Simulation summary

gas-phase silylation Pt(MeCp)(CH3)3 + SiHCl3 → Pt(SiCl3)(MeCp)(CH3)2 + CH4
functional: transition-state theory with Eckart tunneling on ωB97M-V//ωB97X-D3(BJ)
remark: not checked against measurements; part of the path wasn't followed, so the barrier may be higher
log10 of the rate constant in cm³ molecule⁻¹ s⁻¹ (100 °C, high-pressure limit): -34.3
log10 of the rate constant in cm³ molecule⁻¹ s⁻¹ (200 °C, high-pressure limit): -30.4
log10 of the rate constant in cm³ molecule⁻¹ s⁻¹ (300 °C, high-pressure limit): -27.7
log10 of the rate constant in cm³ molecule⁻¹ s⁻¹ (400 °C, high-pressure limit): -25.8

reaction of SiH2(N(CH3)2)(NH2) with NH3 in the gas phase to give SiH(N(CH3)2)(NH2)2 and H2
functional: transition-state theory with Eckart tunneling on ωB97M-V//ωB97X-D3(BJ)
remark: this method missed its lab check on rates
log10 of the rate constant in cm³ molecule⁻¹ s⁻¹ (100 °C, high-pressure limit): -32.7
log10 of the rate constant in cm³ molecule⁻¹ s⁻¹ (200 °C, high-pressure limit): -29.0
log10 of the rate constant in cm³ molecule⁻¹ s⁻¹ (300 °C, high-pressure limit): -26.4
log10 of the rate constant in cm³ molecule⁻¹ s⁻¹ (400 °C, high-pressure limit): -24.6

gas-phase reaction of Pt(CH3)2(CO)2 with CH3OH giving the oxidative-addition product PtH(CH3O)(CH3)2(CO)2
functional: transition-state theory with Eckart tunneling on PBE0-D3(BJ)//ωB97X-D3(BJ)
remark: the same calculation in ωB97M-V missed its lab check on rates; may be far slower at low pressure
log10 of the rate constant in cm³ molecule⁻¹ s⁻¹ (100 °C, high-pressure limit): -52.7
log10 of the rate constant in cm³ molecule⁻¹ s⁻¹ (200 °C, high-pressure limit): -44.8
log10 of the rate constant in cm³ molecule⁻¹ s⁻¹ (300 °C, high-pressure limit): -39.5
log10 of the rate constant in cm³ molecule⁻¹ s⁻¹ (400 °C, high-pressure limit): -35.8

gas-phase proton-transfer reaction Ti(CH3)Cl3 + CH3OH → Ti(CH3O)(CH3)Cl2 + HCl
functional: transition-state theory with Eckart tunneling on r2SCAN-D4//ωB97X-D3(BJ)
remark: the same calculation in ωB97M-V missed its lab check on rates
log10 of the rate constant in cm³ molecule⁻¹ s⁻¹ (100 °C, high-pressure limit): -15.2
log10 of the rate constant in cm³ molecule⁻¹ s⁻¹ (200 °C, high-pressure limit): -15.0
log10 of the rate constant in cm³ molecule⁻¹ s⁻¹ (300 °C, high-pressure limit): -14.8
log10 of the rate constant in cm³ molecule⁻¹ s⁻¹ (400 °C, high-pressure limit): -14.6